Within DFT (r2SCAN), Na3MnSb2 (sodium manganese antimonide) (I-42d, No. 122) is found to have a magnetic moment of 0.67 μ_B/atom. V3GeC (Cmcm, No. 63) was studied in DFT (r2SCAN), where its magnetic moment equals 0.00 μ_B/atom.